Calculated properties

| Compound | Method | Energy relative to the starting structure [eV] |
|---|---|---|
| Si: the Si(001) surface with 1 Ge, 1 O, 1 Si and 3 H added, structure cb1b82 | r2SCAN meta-GGA | -0.28 |
| HfO2: the (−111) surface of monoclinic HfO2 with 3 O and 2 H added, structure 8b98fa | PBEsol | -0.23 |